Crystal & Case & Method & Remark & Average back-bond ICOHP to Si before surface modification (bonds that stay intact, surface Si that receives 1 added F) [eV] & Average back-bond ICOHP to Si after surface modification (unbroken bonds, surface Si with 1 added F) [eV] \\
\hline
Si(111):F with one F on every top-layer Si atom, plus 1.7 adsorbed F per nm² & lateral cell area of 1.15 nm² & r²SCAN+rVV10 & a rebuilt layer, which a real surface needn't reach; from a provisional projection & -5.69 & -5.85 \\